DFT results

At the RPBE level, A15 Nb3Ga (remark: +1.43 eV and +1.88 eV on other faces) shows an adsorption energy of H less that of N by RPBE of 1.683 eV.
At the HSE06, as a correction to r²SCAN+rVV10 level, a (100) slab of SrAl2Te4 (I422) shows an ionisation energy by HSE06 of 5.88 eV and an electron affinity by HSE06 at the most stable face of 3.82 eV.
According to r2SCAN, a (010) slab of Lu(SeO3)F (P2_1/m) has an ionization energy of 7.01 eV.
According to r2SCAN, W3O8 (Cmmm) has a shear modulus of 142 GPa and a Young's modulus of 367 GPa.
At the r²SCAN+rVV10 level, CaBi2Se4 (R-3m) shows a density of 6.49 g/cm³, an energy above competing phases of 19 meV/atom and a cohesive energy of 3.55 eV/atom.
According to r2SCAN, neutral V_Hf in CaHfPt (P4/nmm) (Hf-rich) has a defect formation energy of 2.65 eV.
At the r2SCAN level, marcasite-type MnSb2 (Pnnm) shows a shear modulus of 31 GPa and a Young's modulus of 79 GPa.
At the r2SCAN level, CaNiBN (P4/nmm) shows a net moment of 0.00 μB/atom.
At the r²SCAN+rVV10 level, the (001) surface of anti-Ruddlesden-Popper Ca4Sb2O (I4/mmm) shows an ionization energy of 3.83 eV.
At the r2SCAN level, CrAg20Au15 (Pmm2) (remark: the magnetic order is undecided) shows a net moment of 0.12 μB/atom.
At the r2SCAN level, InMo6S8 Chevrel phase shows a net moment of 0.00 μB/atom.
At the r²SCANh level, In12V3ReO28 (Imm2) (remark: the magnetic order is undecided) shows a net moment of 0.05 μB/atom.
According to r²SCAN+rVV10, Ag6Cd2Sn (P-1) has a net moment of 0.00 μB/atom.
At the r²SCAN+rVV10 level, MgCdSn2Sb4 (I-4) shows a shear modulus of 19 GPa and a Young's modulus of 50 GPa.
At the the study of a defect (r²SCAN+rVV10, against HSE06's band edges) level, Li_Hg in HgCd2S3 (Cc) shows a defect's formation energy in mid-gap, under the growth that favours it of 0.37 eV.
According to r2SCAN, Co3In2O8 (C2/m) (remark: the magnetic order is undecided) has a net moment of 0.08 μB/atom.